Calculated properties

fluorinated wurtzite ZnO(0001), with 5.6 bridging F per nm², after replacing 3.7 O per nm² by 2 F each, reaction O(surface) + 2 HF(g) → 2 F(surface) + H2O(g), 1.08 nm² cell; r2SCAN+rVV10 (remark: not checked against measurements; the polar slab has an unscreened field); integral reaction energy at this coverage, averaged from zero coverage -1.79 eV; mean energy of reaction for raising the coverage from 2.8 per nm² to this value -1.66 eV
the reaction NO* → N* + O* on Al/Ir-terminated IrAl(110); r2SCAN+rVV10//rev-vdW-DF2 (remark: the same calculation in rev-vdW-DF2 missed its lab check); barrier height from the adsorbed reactant to the transition state 0.45 eV
OH⁻ + Mo(OH)3 fragmentation channel in DEA to gaseous Mo(OH)4; r2SCAN-D4//ωB97X-D3(BJ) (remark: not checked against measurements); thermochemical reaction threshold ΔE(0 K) 2.06 eV
dangling bond on an As atom bonded to one Al, one Ga and one In, near the interface of Al₂O₃ with As-terminated In₀.₅Ga₀.₅As(001), 1.0 Å into the In0.5Ga0.5As from interface 2, the lower As-terminated (001) face of In0.5Ga0.5As against Al2O3, total charge 0, reaction: As-H + HF → As-F + H2; HSE06 (remark: one path at one site in one model; an end point may not be fully relaxed; more than one step, with one saddle converged; the path dips below its start; not checked against measurements); Ea (forward) 1.06 eV
alpha-Al2O3, H_i–N_O complex, charge 0, C1 symmetry, local vibrational mode: the 2nd highest of 3, a bend or wag of H across its bond to N; r2SCAN; kinetic energy distribution (KED) fraction for the H atom in the defect 0.96; polar angle θ of the displacement relative to c (defect H) 49 °
diamond cubic Si (Fd-3m), interstitial Ru, charge +1, spin 1/2, about D2d symmetry, nucleus: Si with 4 Si at 2.35 to 2.38 Å and 1 Ru at 2.77 Å, 2.77 Å from the atom with the most spin, mean of 2 alike; PBEsol on HSE06 geometries; integrated spin magnetization in the atom's Voronoi volume 0.027 electrons
aqueous cleavage of the In-O bond of In(OH)2(H2O)-OZn(OH)(H2O)2 (a cluster model of an oxide of In, Ga, Zn or Sn, such as IGZO or ITO) by HF2⁻, plus 3 explicit H2O, etchant conc. 1 M, route beginning with attachment of the incoming group to the metal; LC-ωPBE-D3(BJ)/SMD//B3LYP-D4 (remark: this method missed its lab check; the metal has fewer neighbors than in many solids, so may react far more easily than its film; the metal may hold too few waters; ωB97M-V's barriers on metals are below measured ones; forms with a further bridge, which can be much lower, were left out); largest free energy barrier at 25 °C measured from the reactants or any preceding minimum 30.0 kJ/mol; log10(k_Eyring/s⁻¹) per bond at 25 °C with 1 mol/L etchant 7.5
B + Hf system (two neutral atoms in free space), lowest-lying state found, rV(r)/(Z_1Z_2) in atomic units; scalar-relativistic r2SCAN (remark: not checked against measurements; lacks spin-orbit coupling, which matters here); screening function of the repulsive pair potential at 0.7 Å 0.0248; screening function of the repulsive pair potential at 0.8 Å 0.0168; screening function of the repulsive pair potential at 0.9 Å 0.0112; screening function of the repulsive pair potential at 1 Å 0.00738; screening function of the repulsive pair potential at 1.1 Å 0.00485; screening function of the repulsive pair potential at 1.2 Å 0.00313
splitting of CCHCH(O)CCC* into co-products CCCCHO* and CHC* on the (110) face of molybdenum; r2SCAN+rVV10//rev-vdW-DF2 (remark: not checked against measurements); ΔE of reaction with adsorbates at infinite separation -1.13 eV
orthorhombic Sc4NCl6 (Pbam), after r2SCAN structural relaxation, unit cell with c < a < b; r2SCAN + Boltzmann transport with a constant mean free path (remark: not checked against measurements); orbital contribution to the transverse MR ratio (3-axis avg., B·λ = 100 T·nm) 1.3 %; orbital contribution to the transverse MR ratio (3-axis avg., B·λ = 1000 T·nm) 44 %; ordinary (orbital) longitudinal magnetoresistance averaged over three axes at a field–mean-free-path product of 100 T nm 1.6 %; ordinary (orbital) longitudinal magnetoresistance averaged over three axes at a field–mean-free-path product of 1000 T nm 56 %
surface reaction Ti(C2H5)F3(ads) + H(ads) → TiF3(ads) + C2H6(ads) on γ-TiAl(110), Al-terminated; optB88-vdW//rev-vdW-DF2 (remark: the same calculation in rev-vdW-DF2 missed its lab check; a much lower path may exist); reaction barrier referenced to the separately adsorbed reactants 1.21 eV
gas-phase silylation WH2Cp2 + Si2H6 → WH(SiH3)Cp2 + SiH4; ωB97X-D3(BJ); singlet TS entropy relative to isolated reactants (T = 298 K, p = 1 bar) -157.2 J/(mol K); ΔZPE‡ (singlet, relative to separated reactants) -0.2 kJ/mol